Simulation summary

At the harmonic transition-state theory on r2SCAN+rVV10//rev-vdW-DF2 level, the reaction Ru(cod)(CO)3* → Ru(CO)3* + cod* on Ru(0001) precovered with 7.5 CO per nm² (1.59 nm² cell, cod: 1,5-cyclooctadiene) (remark: the same calculation in rev-vdW-DF2 missed its lab check on clean surfaces' barriers; a ligand is bound by another atom than usual; only an estimate, as no saddle converged; may be too fast, as any rise to the separated fragments isn't counted) shows a log10 of the forward rate constant in s⁻¹ (200 °C) of -12.2, a log10 of the forward rate constant in s⁻¹ (300 °C) of -7.8 and a log10 of the forward rate constant in s⁻¹ (400 °C) of -4.8.